{"formula": "InGaZnO₄ with an amorphous structure", "case": "In atom (neighbours O at 2.11, 2.11, 2.18, 2.24, 2.25 and 2.32 Å; nearest metal Zn at 2.93 Å; 4.83 Å from the defect) at an O vacancy (charge +1; the missing O was bonded to 1 Ga and 2 Zn; nearest metals Ga at 1.7 Å, Zn at 2.1 Å, Zn at 2.4 Å, Ga at 3.2 Å and Ga at 3.4 Å)", "xc": "r2SCAN", "remark": "a learned potential made the glass; it may ionize in a larger cell; this form is never the stable one in HSE06", "s contribution to the local spin moment in the PAW sphere [electrons]": 0.009, "p-orbital spin population in the atom's PAW sphere [electrons]": 0.004, "d-orbital spin population in the atom's PAW sphere [electrons]": 0.001}